Ca6Zn5Ga (Cmmm), (010) surface, 15.3 Å film by vdW-DF => calculated electronic band gap 0.0 eV